DFT results

When HfFe5 [F-43m] is calculated with GGA-PBEsol, the elastic constant C44 is 103.1 GPa, the largest spin moment on one atom is 2.821 μB, the Poisson's ratio (Hill average) is 0.289, the longitudinal speed of sound in a polycrystal is 5.558 km/s, the transverse speed of sound in a polycrystal is 3.026 km/s and the elastic Debye temperature is 432.9 K.